Task: estimate the DFT-LDA result for NiSiAs (#216).
Answer: E_f -0.20 eV per atom

Q: What does DFT (PBEsol) give for Ni6FeMn (#123)?
A: The E_f is -0.09 eV per atom.

Task: estimate the DFT (PBE) result for CsKMnH6 (F-43m).
Answer: E_f -0.10 eV per atom

Task: estimate the DFT (PBE) result for BaZrIn3Sn3 (P4mm).
Answer: E_f -0.24 eV per atom

Q: What does DFT (PBEsol) give for In4AsSb3 (P-4m2)?
A: The E_f is -0.09 eV per atom.

Q: What does DFT-LDA give for TiSrI2 (#164) (remark: doubtful: it includes the strain energy of another functional's geometry)?
A: The E_f is -0.88 eV per atom.

Task: estimate the DFT (PBE) result for Ru2B3 (#194).
Answer: E_f -0.32 eV per atom

Q: What does PW91 give for monoclinic zirconium(IV) oxide (remark: doubtful: it includes the strain energy of another functional's geometry)?
A: The E_f is -3.55 eV per atom.
Experiment gives it a formation enthalpy of -258.5 kcal/mol (monoclinic, 298 K).